Calculated properties

compound & space group & case & functional & remark & result \\
\hline
cubic O₃Y₂ & - & substitutional hafnium on the yttrium site, charge 0, spin 1/2, on the Y site with 6 O at a mean 2.28 Å, about C1 symmetry, nucleus: Y with 6 O at 2.24 to 2.38 Å, 3.81 Å from the atom with the most spin & DFT-HSE06 & hardly checked against measurements for such a metal; the orbital term is left out, and may be large; the isotropic part lacks core polarization & ⁸⁹Y Fermi contact coupling a_iso -21.9 MHz; ⁸⁹Y uniaxial hyperfine constant (A∥ − a_iso)/2 -2.64 MHz \\
N-substituted o-HfO₂ (Pca2₁, polar) with N on 3.12% of anion sites and compensating vacancies on 1.56% of O sites & - & film orientation: (001), biaxial strain: 0%, cell: Hf₃₂O₆₁N₂, single domain, long axis: 1, polarization direction (fluorite reference): 3 & DFT (LDA) & not checked against measurements & piezoelectric tensor element e33 -1.17 C/m²; piezoelectric tensor element e31 -1.06 C/m²; piezoelectric tensor element e32 -1.20 C/m²; piezoelectric tensor element e15 -0.11 C/m²; piezoelectric tensor element e24 0.68 C/m² \\
the aqueous cleavage of the In-N bond of In(NH2)2(NH3)-NHIn(NH2)2(NH3) (a cluster model of InN) by HCl & - & 3 further explicit waters, etchant at 1 mol/L, its parts already together, a path on which the metal first binds the new group & ωB97M-V/SMD//B3LYP-D4 & this method missed its lab check; the metal has fewer neighbors than in many solids, so may react far more easily than its film; the metal may hold too few waters; ωB97M-V's barriers on metals are below measured ones; forms with a further bridge, which can be much lower, were left out & maximum Gibbs energy rise from the reactants or any minimum to a later transition state at 25 °C 64.9 kJ mol⁻¹; log10 of the pseudo-first-order Eyring rate constant per bond in s⁻¹ at 25 °C and 1 mol/L preassociated etchant 1.4 \\
amorphous gallium-zinc oxide (5:1 Ga:Zn) & - & O atom (bonded to 3 Ga; 2.59 Å from the defect) at interstitial H (charge -1; as H on metal; nearest metals Ga at 1.6 Å, Ga at 2.6 Å, Ga at 2.7 Å, Ga at 2.8 Å and Zn at 2.9 Å) & HSE06 on r²SCAN geometries & such values missed their lab check; a learned potential made the glass; usually not the lowest form at this charge & ¹⁷O quadrupole coupling C_Q (eQV_zz/h) 4.27 MHz \\
thermal ALD of Mo₂N by sequential Mo(C₆H₆)₂ and then N₂H₄ exposures on Mo/N-terminated β-phase Mo₂N(001) & - & doses: 10 Pa for 2 s then 100 Pa for 10 s, with 5 s purges & a mean-field microkinetic model on RPBE//rev-vdW-DF2 (worse than guessing on published processes) & this model missed its lab check; the model lacks some of a nitride's states, so a lack of growth may be false; the model has no sink for the precursor's carbon, so any that stays limits growth; saturation is unsure, as dense layers rebuild the surface; no growth of Mo2N; that may be false, as this functional puts deposition too far uphill & net Mo growth per cycle at 100 °C 0.00 atoms/nm²; net N growth per cycle at 100 °C 0.00 atoms/nm²; net Mo growth per cycle at 200 °C 0.00 atoms/nm²; net N growth per cycle at 200 °C 0.00 atoms/nm²; net Mo growth per cycle at 300 °C 0.00 atoms/nm²; net N growth per cycle at 300 °C 0.00 atoms/nm² \\
BN & F-43m & interstitial H, net spin 1 μB at charge 0 and 0 μB at charge -1, in a metastable form at charge -1 & HISS + one-dimensional multiphonon theory with HSE06 coupling & such values missed their lab check badly, and real capture can be far faster & direct MPE electron capture cross section at 300 K (initial charge 0) 6.9e-14 cm² \\
•Si≡N3 defect near the interface of Si₃N₄ on polar-face Al₀.₂₅Ga₀.₇₅N & - & 1.0 Å into the amorphous Si3N4 from interface 2, the N face, (000-1), of Al0.25Ga0.75N against Si3N4, total charge 0, reaction: Si-H + HCl → Si-Cl + H2 & HISS & one path at one site in one model; not checked against measurements & reactant-state energy measured from the neutral passivated site and a gas-phase HCl molecule at infinite separation 1.47 eV; energy of the transition state with respect to a lone neutral passivated site and a free HCl molecule 2.23 eV; final-state energy EFS measured from the neutral passivated site and gas-phase HCl at infinite separation 1.37 eV; asymptotic reaction energy (separated reactants to separated products) 0.10 eV \\
cubic zinc-blende GaN with 8.33% of the cations substituted by Be and 8.33% by Ge & - & no applied stress, one SQS realization with cell contents Ga₄₀Be₄Ge₄N₄₈ & r²SCAN+rVV10 & - & ECN(N) 3.9; average first-shell bond length of N 1.920 Å \\
m-O₂Zr & - & scandium–nitrogen defect pair (Sc_Zr–N_O), charge +1, spin 1/2, on the O site with 3 Zr at a mean 2.09 Å, about C1 symmetry, nucleus: Sc with 6 O at 2.06 to 2.27 Å and 1 N at 2.13 Å, part of the defect, 2.13 Å from the atom with the most spin & DFT-HSE06 & not checked against measurements & ⁴⁵Sc quadrupolar coupling constant CQ 22.0 MHz; asymmetry parameter η 0.45 \\
H-terminated Si(100)-(2×1) (one H per dimer atom) & - & band of the symmetric N-C stretch of CH3 bonded to N (mixed with the rock of CH3 bonded to N; one mode per cell) at the reacting site after the step Si-H* + Mo(NtBu)2(NMe2)2 → Si-Mo(NtBu)2(NMe2)* + HNMe2, cell area 1.2 nm² & r²SCAN+rVV10 & the product may have lower forms & mean bond distance of the stretching bonds 1.454 Å; Cartesian force constant of the bonded pair projected onto the bond axis 19.3 eV/Å²; portion of the band attributable to the stated motion 70 % \\
sinoite (N₂OSi₂) & - & substitutional titanium on the silicon site, M_tot = 2 μ_B at q = -2, M_tot = 1 μ_B at q = -3, metastable state at q = -2 & HISS + one-dimensional multiphonon theory with HSE06 coupling & one charge is never the lowest (negative U); the repulsion is overstated; such values missed their lab check badly, and real capture can be far faster & direct MPE electron capture cross section at 300 K (initial charge -2) 2.1e-24 cm² \\
AlP (F-43m) with Be on 3.12% of the Al sites (7.6×10²⁰ cm⁻³) & - & periodic array of neutral dopants, at the undoped r2SCAN lattice, no spin-orbit coupling & LAK on r²SCAN geometries & the same calculation in HSE06 missed its lab check & optical hole mass with EF shifted rigidly in the undoped host bands to give the same hole count 0.671 m₀; unscreened free-carrier plasma energy from rigid emptying of the undoped host's valence bands to the same hole concentration 1.25 eV \\